- Si substituting for Mo at the coincidence interface of tetragonal MoSi2(110) with TiN(001), substituting on the most compressed Mo site, one antisite atom per 1.06 nm², matched at 6:12 surface cells, rotated by 1.7°, TiN strained by 2.7% and -3.8%: r²SCAN (remark: not checked against measurements; an idealized interface, with no sites tried inside the TiN) segregation energy relative to a substitutional site in bulk MoSi₂ (negative = favorable segregation) -1.48 eV
- Mo_Si at the (211) twin boundary in C11b MoSi₂, antisite coverage of 1 atom per 0.85 nm²: RPBE (remark: not checked against measurements) E_seg at the most stable segregation site, relative to a substitutional site in bulk MoSi₂ (negative if bound) -2.97 eV
- Cl substituting for Si at the metastable form of the coincidence interface of tetragonal MoSi2(110) with O-terminated α-quartz SiO2(0001), on the most open Si position, 1 solute per 1.59 nm², 9:7 surface-cell ratio, 19° in-plane rotation, SiO₂ under 4.4% and 4% strain: r²SCAN (remark: not checked against measurements; an idealized interface, with no sites tried inside the SiO2; the partner has distorted; the clean interface may be only metastable; the host has moments that may be an artifact; the solute relaxes over 1 Å off that site) segregation energy relative to a substitutional site in bulk MoSi₂ (negative = favorable segregation) -4.09 eV
- Cl substituting for Mo at the coincidence interface of tetragonal MoSi2(110) with N-terminated wurtzite AlN(000-1), one solute per 0.71 nm² of interface, lattice-matched at 4:9 surface cells with a 0.1° twist, mismatch strain of -2.8% and -3.1% taken up by AlN: RPBE (remark: not checked against measurements; an idealized interface, with no sites tried inside the AlN) E_seg at the most stable segregation site, relative to a substitutional site in bulk MoSi₂ (negative if bound) -4.03 eV
- Cl substituting for Mo at the tetragonal MoSi₂(110)/Ta-terminated WC-type TaN(0001) coincidence interface, one solute per 0.71 nm² of interface, lattice-matched at 4:9 surface cells with a 0.1° twist, mismatch strain of 2.8% and 2.5% taken up by TaN: RPBE (remark: not checked against measurements; an idealized interface, with no sites tried inside the TaN) E_seg at the most stable segregation site, relative to a substitutional site in bulk MoSi₂ (negative if bound) -2.92 eV
- C substituting for Si at the coincidence interface of tetragonal MoSi2(110) with Si-terminated 3C-SiC(111), one solute per 0.71 nm² of interface, lattice-matched at 4:9 surface cells with a 0.1° twist, mismatch strain of -2% and -2.3% taken up by SiC: GGA-PBEsol (remark: not checked against measurements; an idealized interface, with no sites tried inside the SiC; a lower, rearranged form isn't counted; the solute relaxes over 1 Å off that site) E_seg at the most stable segregation site, relative to a substitutional site in bulk MoSi₂ (negative if bound) -1.38 eV
- S substituting for Si at the coincidence interface of tetragonal MoSi2(110) with bcc Ta(110), solute coverage 1 atom per 1.06 nm², 3:7 coincidence cell, 24.7° rotation, Ta strained 1.4% and -3.1%: RPBE (remark: not checked against measurements; an idealized interface, with no sites tried inside the Ta) E_seg at the most stable segregation site, relative to a substitutional site in bulk MoSi₂ (negative if bound) -1.07 eV